Simulation summary

Q: What does r²SCAN+rVV10 give for the reaction Hf(NMe2)4 → Hf(NMe2)3* + NMe2* (dissociative adsorption) on bare β-Si3N4(0001) (lateral cell area of 1.50 nm²) (remark: this method missed its lab check on barriers; a higher saddle may lie on the way; other bonds change too; the saddle may be that of another motion)?
A: The reverse reaction barrier is 0.60 eV.

Task: estimate the r²SCAN+rVV10 result for a free-standing Hf0.5Zr0.5O2 slab (parent phase: polar orthorhombic Pca21, orientation: (101), cation layers: 8) (polar axis c, Hf and Zr in alternate planes, at -1.5% biaxial strain, bare, faces named by its polarization as cut) (remark: this method missed its lab check; the film left that phase as it relaxed, and what it became depends on the search).
Answer: Δd_7,8/d_bulk (cation layers counted from the positive-polarization face) -16.8 %

Q: What does r²SCAN + T-matrix and Boltzmann transport give for a vanadium dopant on a Ga site in zinc blende GaP (neutral defect with 2 unpaired electrons) (remark: this method missed its lab check; leaves out scattering by the defect's spin or reorientation)?
A: The threshold defect concentration (10% decrease in lattice thermal conductivity κ_lat, 300 K) is 1.6e+19 per cm³ and the threshold defect concentration (50% decrease in lattice thermal conductivity κ_lat, 300 K) is 2.2e+20 per cm³.

Task: estimate the HSE06 hybrid DFT result for a pair made of a C dopant on an Al site and an O self-interstitial in sapphire (Al2O3) (charge 0, spin 1/2, about C1 symmetry, nucleus: C with 3 O at 1.20 to 1.35 Å, part of the defect, 2.43 Å from the atom with the most spin) (remark: this charge is never the stable one).
Answer: smallest-magnitude principal value of the ¹³C hyperfine tensor -7.20 MHz, intermediate-magnitude principal value of the ¹³C hyperfine tensor 8.33 MHz, largest-magnitude principal value of the ¹³C hyperfine tensor -14.3 MHz and core-polarization contribution to the ¹³C isotropic hyperfine coupling constant -7.95 MHz

Q: What does r2SCAN meta-GGA give for an As_2O≡Ga• centre near the interface of Al2O3 on Ga-terminated GaAs(001) (0.5 Å into the GaAs from interface 2, the lower cation-terminated (001) face of GaAs against Al2O3, total charge +1, reaction: Ga-H + H in a bond of the channel → bare Ga + H2) (remark: one path at one site in one model; the bonds that change differ from those named; not checked against measurements)?
A: The activation energy of the reverse reaction is 1.10 eV.

Task: estimate the rev-vdW-DF2 result for the band of the Si-H stretch of SiH bonded to three Si (2 modes per cell) at the reacting site after the step SiH2Cl* → SiH* + HCl(g) (at two bonded surface atoms (Si-SiH2Cl and Si-H)) on otherwise hydrogen-terminated Si(110) surface (A_cell = 1.3 nm²) (remark: not checked against measurements; the product may have lower forms).
Answer: integrated IR absorption intensity per cell, polarised along the surface normal 10 km/mol

Q: What does PBEsol on rescaled r²SCAN geometries give for an unsupported (110) film with a thickness of 1.21 nm, made of Rh in Fm-3m (slab of 9 atomic layers, ordered O adlayer (9.8 atoms/nm²) on the top surface, 300 K, transport along [1-10]) (remark: not checked against measurements; functionals differ widely on its moments)?
A: The width-normalised ballistic conductance for a chemical potential shift of -0.2 eV is 22.2 G₀/nm, the width-normalised ballistic conductance for a chemical potential shift of -0.1 eV is 23.7 G₀/nm, the width-normalised ballistic conductance for a chemical potential shift of +0.1 eV is 24.6 G₀/nm and the width-normalised ballistic conductance for a chemical potential shift of +0.2 eV is 25.6 G₀/nm.

Task: estimate the rev-vdW-DF2 result for BH3 adsorbed on Ru(0001) precovered with 2.5 acac per nm² (1.59 nm² cell, acac: acetylacetonate) (remark: this method missed its lab check on clean surfaces).
Answer: ΔE_ads (negative for stable adsorption) -2.93 eV

Task: estimate the rev-vdW-DF2 result for the reaction Co(acac)2(g) + SiHCl3(g) → CoSi(s) + 2/3 CH2CCHCCH(g) + 4/3 C2H4(g) + 4 CO(g) + 2 H2(g) + 3 HCl(g) (acac: acetylacetonate) (remark: this method missed its lab check, putting depositions too far uphill).
Answer: reaction energy (electronic) 10.03 eV, Δ_rG at 200 °C, p_i = 1 bar for every gas 2.52 eV, Δ_rG at 300 °C, p_i = 1 bar for every gas 1.18 eV and Δ_rG at 400 °C, p_i = 1 bar for every gas -0.16 eV

Q: What does PBEsol + Landauer transport give for the (213) boundary between twin-related grains of MnP-type NiSi (remark: the same calculation in r2SCAN missed its lab check on pure metals' clean boundaries)?
A: The areal resistance is 2.38 fΩ m², the average probability of electron reflection is 59.3 % and the area-normalised Landauer conductance, G/A is 0.2494 ×10¹⁵ S/m².

Task: estimate the optB88-vdW//rev-vdW-DF2 result for the reaction PF3* → PF2* + F* on Al/Rh-terminated RhAl(110) (remark: the same calculation in rev-vdW-DF2 missed its lab check).
Answer: transition-state energy relative to the adsorbed reactant 0.86 eV and E_a,app (from the gas-phase reactant) -0.84 eV

Task: estimate the r2SCAN meta-GGA result for an O atom (neighbours Zn at 1.87 Å (which has 3 O), Ga at 1.94 Å (5 O), In at 2.18 Å (6 O), Ga at 2.20 Å (5 O); 2.79 Å from the defect) at an O vacancy (charge +2; the missing O was bonded to 1 Ga and 2 Zn; nearest metals Zn at 2.2 Å, Zn at 2.4 Å, Ga at 2.5 Å, Ga at 2.7 Å and Ga at 2.7 Å) in non-crystalline InGaZnO4 formed by cooling at 270 kelvin per picosecond (remark: such values missed their lab check; a learned potential made the glass; includes a lasting rearrangement of the glass).
Answer: oxygen-17 quadrupolar coupling C_Q 0.88 MHz and quadrupolar asymmetry 0.68

Task: estimate the HSE06 hybrid DFT result for a pair made of an O self-interstitial and an O self-interstitial in bixbyite In2O3 (charge +1, spin 1/2, about C1 symmetry, nucleus: In with 6 O at 2.11 to 2.24 Å, 4.63 Å from the atom with the most spin) (remark: the isotropic part lacks core polarization).
Answer: Fermi contact hyperfine parameter a of ¹¹⁵In -6.22 MHz and ¹¹⁵In anisotropic HF coupling A_aniso (A∥ = A_iso + 2A_aniso) 0.26 MHz

Task: estimate the transition-state theory on ωB97M-V//r²SCAN+rVV10 result for the etch step (*O)3Si(OH) + HF(g) → (*O)3SiF + H2O(g) (HF replacing OH) on α-cristobalite SiO2(101) with 4.9 single Si-OH groups per nm² (A = 1.63 nm² per surface cell) (remark: r2SCAN+rVV10 missed its lab check on barriers).
Answer: log10 of the reaction rate per free site (s⁻¹) from the gas at 1 Torr and 25 °C -8.6, log10 of the reaction rate per free site (s⁻¹) from the gas at 1 Torr and 250 °C -3.9, log10 of the reaction rate per free site (s⁻¹) from the gas at 1 Torr and 600 °C -1.4, lg(k/s⁻¹) at 25 °C, reactant already adsorbed -7.6, lg(k/s⁻¹) at 250 °C, reactant already adsorbed 1.0 and lg(k/s⁻¹) at 600 °C, reactant already adsorbed 5.6

Q: What does transition-state theory on r²SCAN+rVV10 give for one Ne atom on free-standing monolayer h-BN with a four-atom hole (one N and its three neighbours) whose 6 rim atoms are replaced by O (remark: not checked against measurements; rough, by a factor of ten or more; no tunnelling)?
A: The log₁₀ of the per-pore translocation rate in s⁻¹ from gas at 25 °C and 1 bar is 3.7, the log10 of the pre-exponential term of the membrane-crossing rate in s⁻¹ per pore, from feed gas at 1 bar and 25 °C is 6.2, the log₁₀ of the per-pore translocation rate in s⁻¹ from gas at 400 °C and 1 bar is 5.3 and the log10 of the pre-exponential term of the membrane-crossing rate in s⁻¹ per pore, from feed gas at 1 bar and 400 °C is 6.4.

Task: estimate the HSE06 hybrid DFT result for an N vacancy near the interface of pseudomorphic Al0.25Ga0.75N on GaN(0001) (1.6 Å into GaN from interface 1, Ga-polarity (0001) face of GaN touching Al0.25Ga0.75N, 4 bonds to Ga) (remark: one site in one model; a metastable level; this method missed its lab check).
Answer: defect level above the GaN VBM for a change of charge from +3 to +2 with atoms frozen in the initial-state geometry 1.45 eV, E_rel (q: +3 → +2, after the vertical transition) 0.95 eV, defect level above the GaN VBM for a change of charge from +2 to +3 with atoms frozen in the initial-state geometry -0.33 eV, E_rel (q: +2 → +3, after the vertical transition) 0.83 eV and configuration coordinate displacement ΔQ for the +3/+2 transition 3.9 amu^½ Å

Task: estimate the B3LYP-D4/C-PCM result for the third transition state in the aqueous cleavage of the Si-O bond of Si-OH at a corner of the cage Si4O6, whose other corners bear H (a cluster model of SiO2) by HF2⁻ (3 further explicit waters, etchant at 1 mol/L, associative path; at this point: Si-O breaks and H transfer).
Answer: distance between the central Si and the leaving O 2.770 Å and magnitude of the unstable-mode frequency 96 cm⁻¹

Q: What does ωB97M-V//ωB97X-D3(BJ) give for the ionizing collision of an electron with a free MnCl(CO)5 molecule producing Mn(CO)5 + Cl⁺ + 2e (remark: not checked against measurements; far from the other functionals; the double hybrid and the other functionals disagree)?
A: The thermochemical threshold at 0 K is 16.38 eV.

Q: What does r2SCAN meta-GGA give for amorphous In-Sn-Zn oxide (In:Sn:Zn = 3:1:2) (remark: a learned potential made the glass; not checked against measurements)?
A: The fraction of oxygen atoms in 3-fold coordination is 32 %, the fraction of oxygen atoms in 4-fold coordination is 67 % and the fraction of oxygen atoms in 5-fold coordination is 1 %.

Q: What does r²SCAN with half a core hole give for an O atom (neighbours Ga at 1.80 Å (which has 4 O), In at 2.06 Å (4 O), Zn at 2.06 Å (5 O); 3.22 Å from the defect) at an O vacancy (charge 0; the missing O was bonded to 3 In and 1 Ga; nearest metals Ga at 1.6 Å, In at 1.8 Å, In at 2.4 Å, In at 2.7 Å and In at 3.4 Å) in a-In–Ga–Zn–O with cation ratio In:Ga:Zn = 3:1:1 (convolved with a 1 eV broadening function, energies calibrated on the observed peak of ZnO) (remark: such values missed their lab check; a learned potential made the glass)?
A: The onset energy of the oxygen K-edge NEXAFS spectrum at the 0.25 Mb level is 531.53 eV, the centroid energy of the O K-edge absorption spectrum between 528 and 548 eV is 538.92 eV, the position of the 1st of 3 absorption peaks at the O K edge is 535.0 eV, the energy of the 2nd of 3 maxima in the oxygen K-edge X-ray absorption spectrum is 540.2 eV and the photon energy at the 3rd of 3 O K-edge absorption maxima is 542.3 eV.

Task: estimate the r2SCAN meta-GGA result for Cl diffusing interstitially in C1 Ta1 in Fm-3m (Cl on the C site with that atom kicked out in the ground state, at the highest saddle point for 3D diffusion, where Cl has 4 C and 3 Ta neighbors).
Answer: closest Cl-C contact 1.89 Å, closest Cl-Ta contact 2.23 Å, distance from Cl to the nearest ideal C lattice site 1.48 Å and jump length of Cl 1.32 Å

Task: estimate the r²SCAN on rescaled PBEsol geometries result for an unsupported (100) film with a thickness of 0.71 nm, made of Al1 Co1 in Pm-3m (5 atomic planes, top and bottom surfaces terminated by aluminum) (remark: not checked against measurements).
Answer: energy per atom relative to the bulk crystal at 0 K (excess atoms referenced to Al metal) 0.259 eV atom⁻¹ and surface energy per nominal area at 0 K (excess atoms referenced to Al metal) 1.30 J m-2

Q: What does rev-vdW-DF2//r²SCAN+rVV10 give for the reaction Zr(C2H5)4* → Zr vacancy + Zr(C2H5)4(g) at a top Zr atom (originally bonded to 6 F) on beta-ZrF4 (100) (A = 1.54 nm² per surface cell) (remark: not checked against measurements)?
A: The desorption energy of the volatile etch product is 0.64 eV.

Task: estimate the rev-vdW-DF2//r²SCAN+rVV10 result for the reaction Hf(NMe2)4 → Hf(NMe2)3* + NMe2* (Hf(NMe2)4 = tetrakis(dimethylamido)hafnium) at a full inhibitor layer of diethyl sulfide (bound by Et2S → C2H5S* + C2H5*; 2.7 per nm²), less one molecule per cell, on bare W(110) surface (slab cell with a surface area of 1.48 nm²) (remark: not checked against measurements; from a constrained structure, not a true saddle; the inhibitors move aside, over an unknown barrier; the top may be a constrained point on the way into the layer).
Answer: transition-state energy referenced to the reactants at infinite separation 0.18 eV and ΔE_TS = E_TS(with inhibitor) − E_TS(without inhibitor), best site on each surface 3.18 eV